[r2SCAN meta-GGA] RbLa2Ti2NbO10 (P4mm), (1 0 1) surface plane: γ_surf = 0.96 J/m2